Computed values

We ran PET-OMat-S (machine-learned potential) on ordered Cd₀.₄Hg₀.₄Zn₀.₂S (space group No. 160) and found that its bulk elastic modulus is 53 GPa.

When platinum palladium nickel silicide (PtPdNi₂Si₂) (space group No. 99) is calculated with HSE, the bulk elastic modulus is 219 GPa.